Calculated properties

Crystal & Space group & Case & Functional & Remark & Overall reaction energy per atom removed [eV] \\
\hline
HfF4(100) & - & reaction Hf* + 4 F* + CH3COOH(g) → Hf vacancy + HfF3(CH3COO)(g) + HF(g) at a top Hf atom (originally bonded to 6 F), 1.52 nm² surface cell & ωB97M-V//r²SCAN+rVV10 & r2SCAN+rVV10 missed its lab check on which materials etch & 3.72 \\
fluorinated α-Al2O3 (0001) surface with an F coverage of 10.2 nm⁻² & - & reaction Al* + 3 F* + 3 CH3OH(g) → Al vacancy + Al(OCH3)3(g) + 3 HF(g) at a top Al atom (originally bonded to 3 F and 3 O), 1.37 nm² supercell with the surface rebuilt & RPBE//r²SCAN+rVV10 & r2SCAN+rVV10 missed its lab check on which materials etch; the starting site has a lower form; the surface has many rebuilt forms, and lower ones may exist & 4.51 \\
fluorinated (111) surface of cubic bixbyite In2O3, 3.4 F atoms/nm² & - & reaction In* + 3 F* + NH3(g) → In vacancy + InF3(NH3)(g) at a top In atom (originally bonded to 3 O and 3 F), 1.78 nm² surface cell & RPBE//r²SCAN+rVV10 & not checked against measurements & 2.70 \\
bulk LaF3 & P-3c1 & etch reaction LaF3(s) + NH3(g) → LaF3(NH3)(g) & r²SCAN+rVV10 & - & 3.62 \\
SnF4(001) & - & reaction Sn* + 4 F* + 3 SiCl4(g) → Sn vacancy + SnFCl3(g) + 3 SiFCl3(g) at a top Sn atom (originally bonded to 6 F), 1.65 nm² surface cell & ωB97M-V//r²SCAN+rVV10 & r2SCAN+rVV10 missed its lab check on which materials etch & 1.51 \\
fluorine-terminated m-HfO2(-111) with a F surface density of 18.3 nm⁻² & - & reaction Hf* + 4 F* + 3 SiCl4(g) → Hf vacancy + HfFCl3(g) + 3 SiFCl3(g) at a top Hf atom (originally bonded to already come out onto the surface, 6.3 Å from its site, and has 6 F), 1.31 nm² supercell with the surface rebuilt & HSE06-D3(BJ)//r²SCAN+rVV10 & r2SCAN+rVV10 missed its lab check on which materials etch; the surface has many rebuilt forms, and lower ones may exist; the surface is metastable, as it has a lower form & 1.71 \\
CuCl2 (bulk) & C2/m & etch reaction CuCl2(s) + 2 NH3(g) → CuCl2(NH3)2(g) & RPBE//r²SCAN+rVV10 & only r2SCAN+rVV10 has a lab check's verdict & -0.96 \\
fluorinated β-phase Ga2O3(010) with 11.6 F per square nanometre & - & reaction Ga* + 3 F* + CH3OH(g) → Ga vacancy + GaF2(OCH3)(g) + HF(g) at a top Ga atom (originally bonded to 3 F and 2 O), 1.37 nm² surface cell & HSE06-D3(BJ)//r²SCAN+rVV10 & r2SCAN+rVV10 missed its lab check on which materials etch; the surface is metastable, as it has a lower form & 4.55 \\
α-AlF3(01-12) with one added AlF3 unit & - & reaction Al* + 3 F* + 2 SiI4(g) → AlFI2(g) + 2 SiFI3(g) at the added Al atom (originally bonded to 5 F), 1.92 nm² cell & rev-vdW-DF2//r²SCAN+rVV10 & r2SCAN+rVV10 missed its lab check on which materials etch & 2.54 \\
am-HfO2 with 6.7 F per nm² of surface & - & reaction Hf* + 4 F* + 2 SiI4(g) → Hf vacancy + HfF2I2(g) + 2 SiFI3(g) at a top Hf atom (originally bonded to 5 F and 1 O), 1.19 nm² surface cell & rev-vdW-DF2//r²SCAN+rVV10 & r2SCAN+rVV10 missed its lab check on which materials etch; one patch of a glass that a learned potential made; the surface is metastable, as it has a lower form & 3.13 \\
bulk Ru crystal & P63/mmc & etch reaction Ru(s) + Hacac(g) → Ru(acac)(g) + 0.5 H2(g) & rev-vdW-DF2//r²SCAN+rVV10 & only r2SCAN+rVV10 has a lab check's verdict; another spin state is close in energy & 5.24 \\
surface-fluorinated wurtzite ZnO(10-10), θ(F) = 11.9 nm⁻² & - & reaction Zn* + 2 F* + 2 H2(g) → Zn vacancy + ZnH2(g) + 2 HF(g) at a top Zn atom (originally bonded to 4 F and 1 O), 1.34 nm² surface cell & r²SCAN+rVV10 & this method missed its lab check on which materials etch; the surface is metastable, as it has a lower form & 3.81 \\
ZrF4 (bulk) & C2/c & etch reaction ZrF4(s) + HI(g) → ZrF3I(g) + HF(g) & ωB97M-V//r²SCAN+rVV10 & only r2SCAN+rVV10 has a lab check's verdict & 2.97 \\
β-ZrF4(100) carrying one extra ZrF4 formula unit & - & reaction Zr* + 4 F* + 2 Zn(C2H5)2(g) → ZrF2(C2H5)2(g) + 2 ZnF(C2H5)(g) at the added Zr atom (originally bonded to 6 F), 1.54 nm² surface cell & ωB97M-V//r²SCAN+rVV10 & r2SCAN+rVV10 missed its lab check on which materials etch & 4.45 \\
LiF(100) & - & reaction Li* + F* + Si(CH3)3(OCH3)(g) → Li vacancy + Li(OCH3)(g) + SiF(CH3)3(g) at a top Li atom (originally bonded to 5 F), 1.18 nm² surface cell & HSE06-D3(BJ)//r²SCAN+rVV10 & r2SCAN+rVV10 missed its lab check on which materials etch & 4.42 \\
AgCl (bulk) & Fm-3m & etch reaction AgCl(s) + HNMe2(g) → Ag(NMe2)(g) + HCl(g) & rev-vdW-DF2//r²SCAN+rVV10 & only r2SCAN+rVV10 has a lab check's verdict & 3.49 \\
InF3(01-12) & - & reaction In* + 3 F* + 2 SiI4(g) → In vacancy + InFI2(g) + 2 SiFI3(g) at a top In atom (originally bonded to 6 F), 1.17 nm² surface cell & ωB97M-V//r²SCAN+rVV10 & r2SCAN+rVV10 missed its lab check on which materials etch & 1.72 \\
ScF3 (bulk) & Pm-3m & etch reaction ScF3(s) + 3 CH4(g) → Sc(CH3)3(g) + 3 HF(g) & r²SCAN+rVV10 & - & 11.91 \\
YF3 (bulk) & Pnma & etch reaction YF3(s) + 3 HNMe2(g) → Y(NMe2)3(g) + 3 HF(g) & HSE06-D3(BJ)//r²SCAN+rVV10 & only r2SCAN+rVV10 has a lab check's verdict & 8.69 \\
NiF2(110) & - & reaction Ni* + 2 F* + HCl(g) → Ni vacancy + NiFCl(g) + HF(g) at a top Ni atom (originally bonded to 5 F), 1.20 nm² cell & RPBE//r²SCAN+rVV10 & r2SCAN+rVV10 missed its lab check on which materials etch & 2.15 \\
δ-ZnCl2(100) surface & - & reaction Zn* + 2 Cl* + NMe3(g) → Zn vacancy + ZnCl2(NMe3)(g) at a top Zn atom (originally bonded to 4 Cl), 1.82 nm² surface cell & RPBE//r²SCAN+rVV10 & not checked against measurements & 0.59 \\
MgCl2 (bulk) & R-3m & etch reaction MgCl2(s) + CH3OH(g) → MgCl(OCH3)(g) + HCl(g) & ωB97M-V//r²SCAN+rVV10 & only r2SCAN+rVV10 has a lab check's verdict & 3.55 \\
BaF2 (bulk) & Fm-3m & etch reaction BaF2(s) + 2 PEt3(g) → BaF2(PEt3)2(g) & RPBE//r²SCAN+rVV10 & only r2SCAN+rVV10 has a lab check's verdict & 2.30 \\
MgF2 (bulk) & P42/mnm & etch reaction MgF2(s) + HNMe2(g) → MgF(NMe2)(g) + HF(g) & ωB97M-V//r²SCAN+rVV10 & only r2SCAN+rVV10 has a lab check's verdict & 5.61 \\
bulk GaF3 & R-3c & etch reaction GaF3(s) + 2 CH3OH(g) → GaF(OCH3)2(g) + 2 HF(g) & ωB97M-V//r²SCAN+rVV10 & only r2SCAN+rVV10 has a lab check's verdict & 3.22 \\
AlOF (amorphous) & - & reaction Al* + 3 F* + PMe3(g) → Al vacancy + AlF3(PMe3)(g) at a top Al atom (originally bonded to 4 F and 2 O), 1.39 nm² supercell with the surface rebuilt & ωB97M-V//r²SCAN+rVV10 & not checked against measurements; one site of one small amorphous model & 3.87 \\
LaCl3(10-10) & - & reaction La* + 3 Cl* + 2 Hhfac(g) → La vacancy + LaCl(hfac)2(g) + 2 HCl(g) at a top La atom (originally bonded to 8 Cl), 1.96 nm² cell & rev-vdW-DF2//r²SCAN+rVV10 & r2SCAN+rVV10 missed its lab check on which materials etch & 3.53 \\
NiCl2(10-14) & - & reaction Ni* + 2 Cl* + 2 H2(g) → Ni vacancy + NiH2(g) + 2 HCl(g) at a top Ni atom (originally bonded to 5 Cl), 1.44 nm² surface cell & RPBE//r²SCAN+rVV10 & r2SCAN+rVV10 missed its lab check on which materials etch; another spin state is close in energy & 4.23 \\
bulk Co & P63/mmc & etch reaction Co(s) + 3 PF3(g) → Co(PF3)3(g) & rev-vdW-DF2//r²SCAN+rVV10 & only r2SCAN+rVV10 has a lab check's verdict & 0.60 \\
ZnF2 (bulk) & P42/mnm & etch reaction ZnF2(s) + TMEDA(g) → ZnF2(TMEDA)(g) (TMEDA = tetramethylethylenediamine) & r²SCAN+rVV10 & - & 0.91 \\
Ni(111) carrying one adatom & - & reaction Ni* + 2 PF3(g) → Ni(PF3)2(g) at the added Ni atom (originally bonded to 3 Ni), 1.30 nm² surface cell & rev-vdW-DF2//r²SCAN+rVV10 & not checked against measurements & -0.07 \\
fluorinated (111) surface of cubic bixbyite Y2O3, 3.1 F atoms/nm² & - & reaction Y* + 3 F* + HCOOH(g) → Y vacancy + YF2(HCOO)(g) + HF(g) at a top Y atom (originally bonded to 3 O and 3 F), 1.94 nm² surface cell & ωB97M-V//r²SCAN+rVV10 & r2SCAN+rVV10 missed its lab check on which materials etch & 8.60 \\